DFT results

Crystal	Symmetry	System	observed	Theory	Remark	Result
Pd2Se	Pnma	(301)-oriented surface	-	r²SCAN	-	surface energy 0.56 J/m²
TlCu3Se2	C2/m	-	-	r2SCANh	-	formation energy from the elements -0.30 eV/atom
AgAl5O8	F-43m	-	-	r2SCAN+rVV10	-	mass density 4.51 g/cm3; decomposition energy (negative if stable) 225 meV atom⁻¹; atomisation energy per atom 6.01 eV/atom
CuCd2GaTe4	I-42m	-	-	derived from HSE06, and from the study of doping limits (r2SCAN, against HSE06's band edges)	-	energy span from the hole-doping limit to the electron-doping limit 0.73 eV
Sc2In	P63/mmc	(11-20)-oriented surface	-	r²SCAN	-	surface energy 1.15 J/m²
Fe4Co5Ge	C2/m	(20-1)-oriented surface	-	r²SCAN	-	E_vac − E_F 4.31 eV
PrGa2Al2	I4/mmm	-	-	r²SCAN	-	volume per atom 19.8 A^3/atom
LiMnHfSe4	Imma	-	-	r²SCAN	-	bulk modulus 47 GPa
Cu2GaAlS4	I-4	-	-	HSE	-	calculated minimum direct band gap 2.61 eV; bandgap calculated with spin–orbit coupling (SOC) 2.60 eV
rock-salt MnO	Fm-3m	-	density 5.36 g/cm³ (manganosite, specific gravity of mineral)	r2SCAN+U+rVV10	-	mass density 5.43 g/cm3
pyrochlore Cd2Nb2O7	-	(211)-oriented surface	-	r²SCAN	may be polar	surface energy 1.28 J/m²
DySiO	R-3m	-	-	HSE	4f levels left out	calculated minimum direct band gap 1.58 eV; bandgap calculated with spin–orbit coupling (SOC) 1.16 eV